First-principles data

According to rev-vdW-DF2, the elementary step CCCHCHCHCC* + * → CCCHCCHCC* + H* on Ru(10-15) (remark: this method missed its lab check) has an ETS − EIS, with the adsorbed reactant as initial state of 1.20 eV.